DFT results

Q: What does GGA-PBEsol give for rhombohedral CdCN2 in R-3m, no. 166?
A: The density of states within about 0.2 eV of the Fermi level is 0.224 states/eV per atom and the mean Fermi velocity is 3.858 10⁵ m/s.

Task: estimate the MS1 result for monoclinic IrCu2 in C2/m, no. 12.
Answer: density of states within about 0.2 eV of the Fermi level 1.123 states/eV per atom